Computed values

Formula & Space group & Functional & Calculated direct gap E$_g$^dir [eV] \\
\hline
monoclinic Rb$_6$(O$_2$)Br$_4$ & C2/c & HSE & 3.07 \\
tetragonal iron diiodide (FeI$_2$) & P4$_2$/nmc & r2SCAN+rVV10 & 0.74 \\